Ba2Cd3Ag (space group R-3m) (on the lattice of Ba2Mg3Ag) was studied in HSE03+SOC, where its density of states within about 0.2 eV of the Fermi level equals 0.805 states/eV per atom.

ordered Nb₀.₅Ta₀.₅C (space group R3̄m) was studied in r2SCAN-L, where its density of states within about 0.2 eV of the Fermi level equals 0.350 states/eV per atom and its mean Fermi velocity equals 7.176 10⁵ m/s.

LaYCu2Al6 (space group Amm2) (on the lattice of LaYCu2In6) was studied in mBEEF, where its density of states within about 0.2 eV of the Fermi level equals 0.280 states/eV per atom.

Within HISS, C15 TaV₂ (space group Fd3̄m) (+1.6% biaxial (111) strain at constant perpendicular cell length) is found to have a density of states within about 0.2 eV of the Fermi level of 1.127 states/eV per atom, an energy relative to the unstrained cell of 10.37 meV/atom and a mean in-plane stress, positive in tension of 6.942 GPa.